Calculated properties

## insertion reaction SiHCl3 + SiCl2 → SiHCl2SiCl3 in the gas phase
ωB97X-D3(BJ) results
ΔSr(T = 298 K, P = 1 bar): -163.3 J/(mol K)
vibrational zero-point term in ΔrH: 5.1 kJ mol⁻¹